Calculated properties

1. Bi4Ge3O12 (110) covered by β-W (110): r²SCAN+rVV10 with HSE06 band edges (remark: this method failed a lab check: a barrier's change between two metals on one substrate) Schottky barrier Φp 3.19 eV
2. Bi2Te3 (0001) with a Bi2In4S9 (001) overlayer: r²SCAN+rVV10 work of separation 0.25 J m-2, shortest nearest-neighbour distance across the interface 3.52 Å, interfacial dipole 0.29 eV
3. interface between CoNi and HfO2: r2SCAN meta-GGA (remark: a learned potential made the glass; this method failed a lab check: effective work function on HfO₂) effective metal work function 4.337 eV
4. SnSe2 (0001) with a Bi3Se4 (0001) overlayer: r²SCAN+rVV10 (remark: this method failed a lab check: work of separation) work of separation 0.23 J m-2
5. Si0.9Be0.1O1.9 on top of 4H-SiC: r²SCAN with hybrid band edges (remark: a learned potential made the glass; this method failed a lab check: barrier for electrons) conduction-edge offset (Si0.9Be0.1O1.9 relative to 4H-SiC) 2.907 eV
6. I41/a BaWO4(001) on Fd-3m ZnGa2O4(100): r²SCAN+rVV10 with HSE06 band edges valence band step from ZnGa2O4 to BaWO4 0.06 eV, conduction band step from ZnGa2O4 to BaWO4 1.85 eV
7. HfGe in contact with ZnO (10-10): r²SCAN with HSE06 band edges (remark: this method failed its lab check) Schottky barrier Φn -0.26 eV, Schottky barrier Φp 2.76 eV
8. ZrSe3 (001) with a hexagonal C (0001) overlayer: r²SCAN+rVV10 (remark: this method failed a lab check: work of separation) work of separation 0.31 J m-2